Simulation summary

PbLa2SnO6 (R3); DFT (PBE) (remark: without LO-TO splitting); highest zone-center phonon frequency 522 cm⁻¹
CSi3O8 (R3m); DFT (PBEsol) (remark: without LO-TO splitting); highest zone-center phonon frequency 1342 cm⁻¹